DFT results

amorphous SiO₂ surface at a coverage of 4.1 Si-CH₃ groups per nm², N atom (in a molecule with no bond to the surface; bonded to 2 C) of intact adsorbed 1,2,4-triazole, 0.69 nm⁻² coverage
functional: r²SCAN ΔSCF on r²SCAN+rVV10 geometries
remark: not checked against measurements; one small patch, and a learned potential made the glass
core-level N 1s binding-energy shift (relative to N bonded to 2 C in gaseous triazole): -1.58 eV
initial-state part of the N 1s shift (relative to N bonded to 2 C in gaseous triazole): -0.42 eV
final-state (screening) part of the N 1s shift (relative to N bonded to 2 C in gaseous triazole): -1.16 eV

β-Si₃N₄, magnesium atom occupying a silicon lattice site paired with an interstitial hydrogen atom, charge -1, atom: N with 2 Si at 1.65 Å and 1 Mg at 1.91 Å, 1.9 Å from the defect
functional: HSE06 ΔSCF on r²SCAN geometries
remark: such values missed their lab check
N 1s core-level shift relative to the same site in the perfect crystal: -2.21 eV
N 1s core-level binding energy shift relative to the average over N sites in the perfect crystal: -2.10 eV

hydroxylated (1̄11) surface of monoclinic HfO₂ with 2.3 terminal and 2.3 bridging OH groups per nm², N atom (bonded to 2 C, and to Hf of the surface) of intact adsorbed pyridine, 0.76 nm⁻² coverage
functional: PBEsol ΔSCF on r²SCAN+rVV10 geometries
remark: not checked against measurements
core-level N 1s binding-energy shift (relative to N bonded to 2 C in gaseous pyridine): 0.50 eV

Ru(0001), with a quarter layer of O in hcp hollows (2×2), N atom (in NH2; bonded to 2 H, and to 2 Ru of the surface) of the adsorbed product of the step NH3 → NH2* + H* (NH3 dissociates at a bond to H), coverage 0.99 per nm²
functional: PBEsol ΔSCF on r²SCAN+rVV10 geometries
remark: not checked against measurements; the product may have lower forms
N 1s binding energy shift relative to N bonded to 3 H in gas-phase NH₃, with the work function of the adsorbate-free surface added: -2.11 eV

AlN, oxygen atom occupying a nitrogen lattice site, charge -1, atom: N with 4 Al at 1.83 to 1.91 Å, 4.2 Å from the defect
functional: PBEsol ΔSCF on r²SCAN geometries
remark: such values missed their lab check
N 1s XPS chemical shift relative to the defect-free host: -0.92 eV